Simulation summary

We ran HISS on SiO2/Ge(001) interface with a nearby oxygen vacancy (site with 2 bonded Ge neighbours, 0.4 Å into Ge from interface 2) (remark: one site in one model; the same calculation in HSE06 missed its lab check) and found that its effective correlation energy U (charge -1) is -1.40 eV.
We ran DD-r²SCAN on an Os-for-Al substitution in AlN (total magnetization (μB): 2 for q = +3, 1 for q = +2) (remark: such barriers missed their lab check, and real ones can be far lower) and found that its classical capture barrier from the configuration-coordinate curves (hole capture at charge +2) is 0.02 eV and its Marcus capture barrier (hole capture at charge +2) is 0.02 eV.
We ran DFT (LDA) on a parallel bilayer of CdI2-type ZnBr2 on PtSe2 sliding from AbC AbC to AbC BcA stacking (stacking order: bottom → top, anions: uppercase, in-plane lattices: strained to match) (remark: not checked against measurements) and found that its lattice constant is 3.669 Å, its change in the electrostatic potential step (vacuum above minus below) is -92.4 mV, its switchable 2D polarization (half the magnitude of the change in the vertical dipole per area) is 0.409 pC/m, its sliding barrier (out of AbC BcA stacking) is 17.22 meV per unit cell, its sliding barrier per area (out of AbC BcA stacking) is 1.477 meV/Å² and its sliding barrier (out of AbC AbC stacking) is 13.17 meV per unit cell.
When HfO2:(Ba,W) in the polar Pca2₁ phase, on 3.12% and 3.12% of cation sites respectively (zero external stress, one Hf30BaWO64 SQS supercell, one domain, index 1 for the long axis and 3 for the polar axis, pointing along P relative to fluorite) is calculated with DFT-r2SCAN (remark: not checked against measurements), the piezoelectric constant d33 is -2.2 pm/V, the piezoelectric constant d31 is -9.1 pm/V, the piezoelectric constant d32 is -0.8 pm/V, the piezoelectric constant d15 is -5.1 pm/V, the piezoelectric constant d24 is 7.6 pm/V and the piezoelectric constant d33,f of a clamped film (along c) is -4.47 pm/V.
When the reaction Al(CH3)3* → Al(CH3)2* + CH3* on Al-terminated Al3Ta(110) precovered with 8.6 Cl per nm² (1.4 nm² cell) is calculated with r²SCAN+rVV10//rev-vdW-DF2 (remark: the same calculation in rev-vdW-DF2 missed its lab check on clean surfaces' barriers; the layer has a lower arrangement that the search missed; the surface itself rearranges; counts from the reactant's rearranged layer; the top may be too high, as its layer is in a higher form than the reactant's; may include a further rebuilding of the surface; the clean surface was searched harder than the layer; only an estimate, as no saddle converged; it binds differently on the clean surface; the clean surface's value is doubtful), the energy of the transition state less that on the clean surface, both relative to the gas is 1.16 eV.
We ran DFT-r2SCAN on a Zn atom (bonded to 5 O; to 4 O without the defect; 3.34 Å from the defect) at an O vacancy (charge +2; the missing O was bonded to 2 In and 2 Zn; nearest metals In at 2.1 Å, In at 2.2 Å, Zn at 2.4 Å, Zn at 2.7 Å and Zn at 3.3 Å) in a-In-Zn-O (cation ratio In:Zn = 1:1) (remark: such values missed their lab check; a learned potential made the glass) and found that its quadrupole coupling C_Q of ⁶⁷Zn is 16.1 MHz and its field-gradient asymmetry η is 0.74.
We ran DFT-HSE06 on a Sb-for-Zn substitution in ZnMgO2 (No. 26) (atomically ordered alloy) (remark: the host's gap may be too narrow) and found that its transition level above valence band (+3/+1) is 1.91 eV and its transition level below conduction band (+3/+1) is 1.95 eV.
We ran DFT-HSE06 on interstitial Au in fluorite CaF2 (using elemental reference phases for the atomic chemical potentials) (remark: a lower state may be missing; the guest may have taken a host atom's site; not checked against measurements) and found that its formation energy with Fermi level at valence band top (charge +3) is -3.46 eV, its formation energy with Fermi level at valence band top (charge +2) is -1.57 eV and its formation energy with Fermi level at valence band top (charge -1) is 12.48 eV.